Task: estimate the PET-OMAD-S (machine-learned potential) result for ZrTaAl2 [No. 123].
Answer: ΔHf -0.33 eV atom⁻¹

Q: What does DFT (PBEsol) give for Zn3STe2 [No. 119]?
A: The ΔHf is -0.49 eV atom⁻¹.

Q: What does DFT (PBE) give for ordered In0.5Al0.5N [No. 160]?
A: The ΔHf is -0.52 eV atom⁻¹.

Q: What does r2SCAN meta-GGA give for InAl2N3 [No. 119]?
A: The ΔHf is -1.09 eV atom⁻¹.

Task: estimate the DFT (PBEsol) result for TiZr2NbN4 [P-6m2].
Answer: ΔHf -1.69 eV atom⁻¹

Q: What does DFT (PBEsol) give for TaNbMoP3 [No. 156]?
A: The ΔHf is -0.95 eV atom⁻¹.

Task: estimate the DFT-LDA result for Na4IF3 [Pm-3m].
Answer: ΔHf -2.15 eV atom⁻¹

Task: estimate the DFT (PBEsol) result for Mg8Sn3Ge [Pm-3m].
Answer: ΔHf -0.22 eV atom⁻¹